YMnRuP2 (I-4m2, No. 119) was studied in r2SCAN+SOC, where its magnetic anisotropy constant equals 0.39 MJ/m³ and its magnetic anisotropy energy equals 0.19 meV per magnetic atom.

The Mössbauer hyperfine parameters of 119Sn in Rb2SnO2 (P-1, No. 2) was studied in DFT (r2SCAN), where its mean isomer shift against CaSnO3 or SnO2 equals 2.02 mm/s.

Mn2FeSn3 (Cmmm) was studied in DFT (r2SCAN), where its formation energy equals -0.01 eV per atom.

Within r2SCAN shifted to the HSE06 gap, CsDy2Cu3S5 (Cmcm, No. 63) is found to have a refractive index at long wavelengths of 2.57, an electronic permittivity of 6.61, a refractive index at 589 nm of 2.80, a birefringence at long wavelengths of 0.056, a birefringence at 589 nm of 0.090 and an onset of direct absorption at 1 per μm of 2.76 eV.